Calculated properties

interstitial Cl in the Ru(10-10) subsurface, 1.4 Cl/nm², most stable site at a depth of 2.15–4.3 Å by rev-vdW-DF2 (remark: metastable, as a structure with a displaced host atom lies over 1 eV lower) => lowest of three vibrational eigenfrequencies with only the Cl atom free to move 351 cm⁻¹, frequency ν of the second stiffest of the three localized Cl modes with the host held fixed 415 cm⁻¹, largest of the three chlorine vibration frequencies in the rigid-lattice approximation 461 cm⁻¹